First-principles data

Crystal & Symmetry & Case & Theory & Remark & Result \\
\hline
Si2N2O & Cmc21, orthorhombic & point defect Pd_i, in the lowest form on its migration path & DFT (PBEsol) & a rival form or path lies close; not checked against measurements & relaxation volume ΔV_rel of the +1 charge state, Fermi energy at the valence band edge -1.5 Å³; relaxation volume for q = +1, EF at the CBM 8.9 Å³ \\
rutile GeO2 & - & point defect Ga_Ge, net spin 1 μB at charge 0 and 0 μB at charge -1 & HISS & this method missed its lab check & (0/−1) charge transition level above the VBM 0.86 eV; (0/−1) charge transition level below the CBM 4.18 eV \\
a-InGaO (In:Ga = 2:1) & - & O atom (bonded to 1 In and 2 Ga; 3.04 Å from the defect) at interstitial H (charge -1; as H on metal; nearest metals In at 1.9 Å, In at 1.9 Å, Ga at 2.3 Å, In at 3.2 Å and Ga at 3.3 Å) & DFT (r2SCAN) & not checked against measurements; a learned potential made the glass; usually not the lowest form at this charge; without the cell's charged background, about 0.2 eV higher per unit of positive charge; with the core hole its sign may differ & O 1s XPS binding energy shift (initial-state approximation) referenced to the mean of all O sites in the defect-free film 0.21 eV; ΔEB(O 1s, initial state) with respect to the same site in the defect-free cell -0.13 eV \\
c-Si & - & Fe_i-C_Si pair, net spin 3 μB at charge +1 and 2 μB at charge 0, in a metastable form at charge +1 & DFT (r2SCAN) & the pair isn't bound at some charges; such barriers missed their lab check, and real ones can be far lower & activation barrier for capture of an electron at charge +1, Marcus model 0.71 eV; Marcus barrier for hole capture in charge state 0 0.01 eV \\
free-standing α-PbO2-type (Pbcn) TiO2(001) slab with 6 cation layers & - & indexed on a 4.5 × 5.5 × 4.9 Å cell, 2×1 cell, with 5 H2O taken up on each face per 50 Å² cell & r2SCAN+rVV10 & not checked against measurements; some molecules are loosely bound and turn easily; sensitive to the arrangement of H; the k-mesh can miss a band edge & IP (average of both sides) 6.71 eV; average electron affinity (EA) of the top and bottom surfaces 3.62 eV; theoretical band-gap energy (counting any surface states) 3.1 eV \\
polar orthorhombic (Pca21) HfO2 with Sc on 6.25% of the cation sites and compensating vacancies on 1.56% of the O sites & - & (111) film at -1% biaxial strain, one quasi-random Hf30Sc2O63 cell, lowest unconstrained path found for polarization reversal in 32 formula units & DFT (r2SCAN) & not checked against measurements & ferroelectric switching barrier 26.8 meV per formula unit \\
C_O + H near the interface of amorphous Al2O3 on amorphous InGaZnO4 & - & 1.2 Å into the amorphous InGaZnO4 from interface 1 & hybrid DFT (HSE06) & one site in one model; one charge is only metastable; the glass itself may hold the carrier; its depth differs with its charge; this method missed its lab check & 0/-1 CTL referenced to the VBM of amorphous InGaZnO4 2.72 eV \\
bare monoclinic ZrO2(-111) & - & Ti atom (in Cl3Ti; bonded to 3 Cl, and to 2 O of the surface) of the adsorbed product of the step TiCl3* → TiCl2* + Cl* (earlier: TiCl4 dissociates at its bond to Cl), coverage 0.75 per nm² & r2SCAN on r2SCAN+rVV10 geometries & the product may have lower forms; less sure, as electrons probably drifted into a level that the hole pulls down & Bader charge on core-ionised Ti, counting the hole's positive charge 1.87 e; adsorbate's uptake of Bader electrons in response to core ionisation (overstates the charge transfer) 0.70 \\
aminated monoclinic HfO2(001), with 3.8 bridging NH2 and 3.8 bridging OH per nm² & - & surface N atom (bonded to 2 H and 2 Hf, and to Hf of the adsorbate; level with the adsorbate-free surface's top heavy atom) beside intact adsorbed Hf(NMe2)4, coverage 0.95 per nm² & PBEsol ΔSCF on r2SCAN+rVV10 geometries & its lab check passed, but had no case like this; the surface is metastable, as it has a lower form; at best metastable, as a reacted form is lower & binding energy Eb of the nitrogen 1s level with respect to the vacuum level of the surface without adsorbates (calibrated to one measured line) 402.31 eV \\
amorphous indium gallium oxide (1:2 In:Ga) with one O replaced by F & - & mean over sites & HSE06 (relaxed in HSE06) & a learned potential made the glass; not checked against measurements & Fermi level, counted upwards from the conduction band minimum, at which the ion takes two electrons and parts into a neutral O vacancy and a distant ion (charge +1) 0.39 eV \\
hydroxyl-terminated wurtzite ZnO(0001) with bridging OH at a surface density of 5.6 nm⁻² & - & surface O atom (bonded to 3 Zn, and to In of the adsorbate; level with the adsorbate-free surface's top heavy atom) beside the adsorbed product of the step O-H* + InMe2(dmp) → O-InMe(dmp)* + CH4 (dmp = 3-dimethylaminopropyl), coverage 0.92 per nm² & r2SCAN ΔSCF on r2SCAN+rVV10 geometries & its lab check passed, but had no case like this; the slab has an unscreened polarization field; the slab's own field lowers the top's lines by roughly 0.2 eV against the substrate's; the product may have lower forms & binding energy Eb of the oxygen 1s level with respect to the vacuum level of the surface without adsorbates (calibrated to one measured line) 532.39 eV; O 1s core-level shift with respect to the substrate line -0.89 eV; initial-state term of ΔEB(O 1s) relative to the substrate line -0.71 eV \\
MgO & Fm-3m, cubic & H_i-Ti_Mg pair, charge -1, spin 1, about C3v symmetry, nucleus: O with 6 Mg at 2.09 to 2.12 Å, 3.61 Å from the atom with the most spin, mean of 3 alike & DD-PBE0 on HSE06 geometries & - & ¹⁷O Fermi contact term -0.16 MHz; electron–nuclear dipolar coupling constant T for ¹⁷O (A∥ = A_iso + 2T) -0.30 MHz; ¹⁷O nuclear quadrupole coupling e²Qq/h 0.12 MHz; Voronoi spin population of the atom 0.002 electrons \\
Mn_Al substitutional defect at the coincidence-site interface of Al3Sc(111) and N-terminated WC-structured TaN(0001) & - & one solute atom per 0.87 nm², matched at 1:4 surface cells, rotated by 0°, TaN strained by -1.6% and -1.6% & DFT (PBEsol) & the same calculation in r2SCAN missed its lab check; an idealized interface, with no sites tried inside the TaN; the conductor would break within itself first; the fracture surfaces are metastable & ΔW_sep per solute atom (Rice-Wang), solute on the Al3Sc fracture surface, negative for embrittlement 0.44 eV \\
a 2-atom Sn cluster on monolayer WS2 & - & lowest form found, unreacted with the surface & DFT (PBEsol) & the same calculation in r2SCAN+rVV10 missed its lab check; the program warned about an electronic state & Eb = (E_slab + n E_atom − E_cluster/slab)/n 1.99 eV \\
bare Si0.5Ge0.5(100) in the p(2×2) buckled-dimer reconstruction & - & Hf atom (bonded to 4 N, and to 2 Ge of the surface) of intact adsorbed Hf(NMe2)4, coverage 0.82 per nm² & HSE06 ΔSCF on r2SCAN+rVV10 geometries & not checked against measurements; one random arrangement of the alloy; a bond of the surface opens; less sure, as electrons probably drifted into a level that the hole pulls down; less sure for a transition metal in a compound & Hf 4f7/2 core-level shift referenced to Hf bound to 4 N in gaseous TDMAH 0.62 eV \\
BN & F-43m, cubic & H_i-C_B pair, charge -1, spin 1/2, about Cs symmetry, nucleus: C with 1 H at 1.03 Å and 2 N at 1.44 Å, part of the defect and with the most spin & r2SCAN on HSE06 geometries & this charge is never the stable one; in a test radical the isotropic part was over 25% off the all-electron value & ¹³C Fermi contact term a 591 MHz; dipolar part of the ¹³C hyperfine interaction, (A∥ − A_iso)/2 44.3 MHz \\